Simulation summary

Compound, Symmetry, Functional, Density of states N(E) averaged over approximately EF ± 0.4 eV [states/eV per atom]
MoNiAl₁₀, R3̄, DFT-LDA, 0.501